Calculations on LaScPd2Ge2 in #164 with r2SCAN (remark: metallic, and in good metals electrons carry most of the heat) yield a bulk-to-shear modulus ratio of 2.08, a longitudinal acoustic velocity of 4.84 km s⁻¹, a transverse elastic wave velocity v_t of 2.62 km s⁻¹, a v_m of 2.93 km s⁻¹, a Debye characteristic temperature of 321 K and a minimum phonon thermal conductivity of 0.76 W/(m·K). Calculations on ZrCo6Al5 in #65 with r2SCAN yield a minimum Co–Al interatomic distance of 2.47 Å and a minimum Zr–Co interatomic distance of 2.56 Å. Calculations on Hf5FeZn4 in #123 with r2SCAN yield a formation energy from the elements of -0.23 eV atom⁻¹. With r2SCAN, we obtain for LiBa4W2N7 in P2/c a bulk modulus K of 66 GPa.